{"formula": "tetragonal CdLaY₄", "sg": "P4/mmm", "xc": "SG4", "cell volume per atom [Å^3/atom]": 30.0}
{"formula": "rhombohedral S₃Se₃Sn₂V", "sg": "R3", "case": "biaxial ε∥ = +1.2%, (0001) plane", "xc": "PBEsol+DMFT", "maximum long-time d-shell magnetic moment in the paramagnetic phase [μ_B]": 0.362, "maximum short-time (τ = 0) d-shell moment [μ_B]": 1.834, "m*/m_band": 1.250}
{"formula": "tetragonal CrNb₃", "sg": "P4/mmm", "xc": "optPBE-vdW", "lowest optical-branch frequency at the BZ center (negative for an imaginary mode) [cm-1]": 112.3}
{"formula": "Ga5P4As", "sg": "I-4m2", "case": "on the lattice of Al5P4As", "xc": "r2SCAN meta-GGA", "average distance from each atom to its closest neighbor [Å]": 2.381, "average of the 4 shortest interatomic distances from the Ga site [Å]": 2.387}
{"formula": "rhombohedral InNbO₃", "sg": "R3m", "xc": "MACE-MPA-0 (machine-learned potential)", "formation energy per atom [eV atom⁻¹]": -2.08}
{"formula": "SeS2", "sg": "P1", "xc": "SevenNet-l3i5+D3(BJ) (machine-learned potential)", "lowest optical-branch frequency at the BZ center (negative for an imaginary mode) [cm-1]": 29.28}
{"formula": "cubic BiCaNa", "sg": "F4̄3m", "xc": "DFT-LDA", "bulk modulus K [GPa]": 30}
{"formula": "Ba2LiAuAs2", "sg": "P-6m2", "case": "+2% biaxial strain in the (10-10) plane, other dimensions held", "xc": "PET-OMat-S (machine-learned potential)", "lowest optical-branch frequency at the BZ center (negative for an imaginary mode) [cm-1]": 54.85}